DFT results

Q: What does harmonic transition-state theory on r2SCAN+rVV10//rev-vdW-DF2 give for the reaction Ru(cymene)(chd)* + O* → Ru(cyclo[CH2CHCHCHCHCH])(cymene)* + OH* on Ru(10-15) (chd: 1,3-cyclohexadiene, cymene: p-cymene) (remark: the same calculation in rev-vdW-DF2 missed its lab check on barriers; the barrier may be far too high, as the path may not begin at the reactant's lowest pose)?
A: The log10 of the forward reaction rate per site in s⁻¹ at unit coverages and 200 °C is -0.3, the log10 of the forward reaction rate per site in s⁻¹ at unit coverages and 300 °C is 2.0, the log10 of the forward reaction rate per site in s⁻¹ at unit coverages and 400 °C is 3.6 and the lg(k<sub>rev</sub>/s⁻¹) at 300 °C, site-normalised, unit coverages is -0.2.

Task: estimate the harmonic transition-state theory on r2SCAN+rVV10//rev-vdW-DF2 result for MoO<sub>2</sub>I<sub>2</sub>* + Al* -> MoO<sub>2</sub>I* + AlI* on Mo (110) (remark: the same calculation in rev-vdW-DF2 missed its lab check on barriers).
Answer: log10 of the forward reaction rate per site in s⁻¹ at unit coverages and 200 °C 4.1, log10 of the forward reaction rate per site in s⁻¹ at unit coverages and 300 °C 5.6 and log10 of the forward reaction rate per site in s⁻¹ at unit coverages and 400 °C 6.7